Computed values

Ac2Ag2In (space group Cmmm) by DFT-r2SCAN → density of states at the Fermi level with spin-orbit coupling 0.60 per eV per atom
Sn4IrNi2 (space group C2/m) by DFT-r2SCAN → density of states at the Fermi level with spin-orbit coupling 0.47 per eV per atom
Pt9Co2Mn (space group P4/mmm) by DFT-r2SCAN → density of states at the Fermi level with spin-orbit coupling 0.81 per eV per atom, E_coh (SOC) 5.14 eV per atom
Al11Ta4Ti9 (space group Cmmm) by DFT-r2SCAN → density of states at the Fermi level with spin-orbit coupling 0.53 per eV per atom, E_coh (SOC) 4.98 eV per atom
Zn2AuCuMg2Sc2 (space group P-4m2) by DFT-r2SCAN → density of states at the Fermi level with spin-orbit coupling 0.48 per eV per atom
Pd2Fe2Hf3As4 (space group Pm) by DFT-r2SCAN → density of states at the Fermi level with spin-orbit coupling 0.16 per eV per atom
EuZnSn (space group Pnma) by DFT-r2SCAN → density of states at the Fermi level with spin-orbit coupling 0.48 per eV per atom
Na3Cr2ZrTe6 (space group C2/m) by r²SCAN+rVV10 → density of states at the Fermi level with spin-orbit coupling 0.45 per eV per atom
Zn8Au6Ge (space group R-3) by DFT-r2SCAN → density of states at the Fermi level with spin-orbit coupling 0.24 per eV per atom
AuPdIrLa2 (space group P4/nmm) by DFT-r2SCAN → density of states at the Fermi level with spin-orbit coupling 0.35 per eV per atom
UPtGa (space group P-62m) by DFT-r2SCAN → density of states at the Fermi level with spin-orbit coupling 0.67 per eV per atom
MgHfCuAu (space group F-43m) by DFT-r2SCAN → density of states at the Fermi level with spin-orbit coupling 0.44 per eV per atom
KIrSi (space group P4/nmm) by r²SCAN+rVV10 → density of states at the Fermi level with spin-orbit coupling 0.15 per eV per atom, E_coh (SOC) 4.65 eV per atom
Sn5AuTe4 (space group I4/mmm) by r²SCAN+rVV10 → density of states at the Fermi level with spin-orbit coupling 0.29 per eV per atom
Sn4AuAs2 (space group P-1) by r²SCAN+rVV10 → density of states at the Fermi level with spin-orbit coupling 0.39 per eV per atom
Zn4Ni5Ta (space group P4/mmm) by DFT-r2SCAN → density of states at the Fermi level with spin-orbit coupling 0.43 per eV per atom, E_coh (SOC) 3.86 eV per atom
Tl4PoSe4 (space group C2/m) by r²SCAN+rVV10 → density of states at the Fermi level with spin-orbit coupling 0.04 per eV per atom
Pt2ZrIn (space group Fm-3m) by DFT-r2SCAN → density of states at the Fermi level with spin-orbit coupling 0.54 per eV per atom
Fe2RhIr3 (space group Cmcm) by DFT-r2SCAN → density of states at the Fermi level with spin-orbit coupling 0.60 per eV per atom, E_coh (SOC) 5.73 eV per atom
Ag2SnAsTe4 (space group P2/m) by r²SCAN+rVV10 → density of states at the Fermi level with spin-orbit coupling 0.21 per eV per atom
RbGdAgTe3 (space group Cmcm) by r²SCAN+rVV10 → density of states at the Fermi level with spin-orbit coupling 0.62 per eV per atom
Zr2Hf2C3 (space group C2/m) by DFT-r2SCAN → density of states at the Fermi level with spin-orbit coupling 0.30 per eV per atom, E_coh (SOC) 7.53 eV per atom
Ta2VFe (space group P4/mmm) by DFT-r2SCAN → density of states at the Fermi level with spin-orbit coupling 0.72 per eV per atom, E_coh (SOC) 6.13 eV per atom
CrAgIO6 (space group P-31c) by DFT-r2SCAN → density of states at the Fermi level with spin-orbit coupling 0.25 per eV per atom
Cu2Ir7La3 (space group R-3m) by DFT-r2SCAN → density of states at the Fermi level with spin-orbit coupling 0.65 per eV per atom, E_coh (SOC) 5.93 eV per atom
Mn3TlI8 (space group R-3m) by r²SCAN+U+rVV10 → density of states at the Fermi level with spin-orbit coupling 0.24 per eV per atom
Mg8Rh2Ir (space group C2/m) by DFT-r2SCAN → density of states at the Fermi level with spin-orbit coupling 0.31 per eV per atom, E_coh (SOC) 3.11 eV per atom
Sn2Pd9La (space group P4/mmm) by DFT-r2SCAN → density of states at the Fermi level with spin-orbit coupling 0.19 per eV per atom
AgRe2O2F6 (space group C2/m) by DFT-r2SCAN → density of states at the Fermi level with spin-orbit coupling 0.26 per eV per atom
BiAu2La (space group P6_3/mmc) by r²SCAN+rVV10 → density of states at the Fermi level with spin-orbit coupling 0.25 per eV per atom
VRh2Ir (space group Cmcm) by DFT-r2SCAN → density of states at the Fermi level with spin-orbit coupling 0.49 per eV per atom, E_coh (SOC) 5.86 eV per atom
Sn2AgSe4 (space group Fd-3m) by r²SCAN+rVV10 → density of states at the Fermi level with spin-orbit coupling 0.44 per eV per atom